DFT results

formula & space group & system & functional & remark & result \\
\hline
NbB$_{2}$ (niobium diboride) & P6/mmm, hexagonal & vacancy-mediated migration of Co, substitutional on the Nb site, paired with V_Nb & RPBE on r2SCAN geometries & not checked against measurements; an upper bound; a lower path may be missing; activation energies built on it missed their lab check & E$_{m}$ in the (001) plane 4.60 eV; E$_{m}$ (3D), upper bound 6.58 eV; maximum saddle-point energy of the dopant-moving jumps, with the lowest dopant–vacancy pair as zero 1.24 eV \\
W$_{2}$C (tungsten hemicarbide) & P$\bar{3}$1m, trigonal & vacancy-mediated migration of Al, substitutional on the W site, paired with V_W & HSE06 on r2SCAN geometries & not checked against measurements; a hybrid on so coarse a k-mesh is unreliable in a metal; activation energies built on it missed their lab check & activation energy for migration in the [001] direction 2.93 eV \\
diffusion of the Si self-interstitial in bulk CoSi2 & - & - & RPBE+D4 & the same calculation in r2SCAN missed its lab check; the defect's lowest form includes an antisite, and might come apart & E$_{mig}$ 2.98 eV \\
rock-salt zirconium(III) nitride & Fm$\bar{3}$m, cubic & migration of the O$_{N}$–V$_{N}$ pair, path: the lowest for long-range travel & DFT (PBEsol) & not checked against measurements & E$_{mig}$ 3.63 eV \\
sinoite (disilicon dinitride oxide) & - & diffusion of interstitial Sn, path: the lowest for long-range travel along one line, charge +2 & r2SCAN meta-GGA & not checked against measurements & E$_{mig}$ 0.95 eV; migration volume ΔV$_{m}$ = ∂E$_{m}$/∂P 2.3 Å3; strain derivative of the migration barrier for biaxial strain in the (001) plane (tensile positive) -33 meV/%; strain derivative of the migration barrier for uniaxial stress along [100] (tensile strain positive) 22 meV/% \\
Al & Fm-3m & Nb migration by the vacancy mechanism, path: the lowest for long-range travel, on Al's site, paired with a vacancy of Al & r2SCAN meta-GGA & - & E$_{mig}$ 2.09 eV \\
Hf$_{2}$Si (dihafnium silicide) & I4/mcm, tetragonal & Si vacancy (VSi) & r2SCAN meta-GGA & this method missed its lab check on diffusion in compounds & migration barrier along c 1.68 eV; activation energy for diffusion along c (formation + migration), stoichiometric crystal at 300 °C 4.38 eV \\
single rhodium atom adsorbed on the silicon-terminated (001) face of RhSi in the MnP structure & - & unreconstructed, termination with the lowest surface energy & r2SCAN meta-GGA & this method missed its lab check on pure metals' adatoms; its lowest form is Si vacancy plus Si adatom plus Rh adatom; a lower path may exist; may depend on the cell's size; this ideal face wouldn't be stable in equilibrium & migration barrier perpendicular to [010] 1.92 eV; Q$_{⊥}$ (E$_{f}$ + E$_{m}$) for diffusion perpendicular to [010], stoichiometric crystal at 300 °C 2.12 eV; transition-state energy above the lowest-lying metastable state on the migration path across [010] 1.67 eV \\
TiAl$_{3}$ (titanium trialuminide) & I4/mmm, tetragonal & vacancy-mediated migration of Sn, substitutional on the Al site, paired with V_Al & optB86b-vdW on r2SCAN geometries & not checked against measurements; an upper bound; activation energies built on it missed their lab check & E$_{m}$ in the (001) plane 0.79 eV; E$_{m}$ (3D), upper bound 1.40 eV; maximum saddle-point energy of the dopant-moving jumps, with the lowest dopant–vacancy pair as zero 0.63 eV \\
the Al adatom on Al/Hf-terminated CrB-type HfAl(001) & - & ideal cut & RPBE & the same calculation in r2SCAN missed its lab check on pure metals' adatoms; uses lower magnetic states in which it wasn't relaxed; this ideal face wouldn't be stable in equilibrium & hopping barrier along [100] 0.45 eV; migration barrier perpendicular to [100] 1.62 eV \\
HfN (hafnium(III) nitride) & Fm$\bar{3}$m, cubic & vacancy-mediated migration of Ag, substitutional on the Hf site, paired with V_Hf & PBEsol on r2SCAN geometries & not checked against measurements; activation energies built on it missed their lab check & barrier to long-range 3D migration 3.66 eV; maximum saddle-point energy of the dopant-moving jumps, with the lowest dopant–vacancy pair as zero 0.48 eV \\
adsorbed Al atom on the Al termination of C15 Al$_{2}$Lu(111) & - & unreconstructed, termination with the lowest surface energy & RPBE & the same calculation in r2SCAN missed its lab check on pure metals' adatoms & energy barrier to migration 0.55 eV; activation energy Q for diffusion, formation plus migration, at exact stoichiometry and 300 °C 1.51 eV \\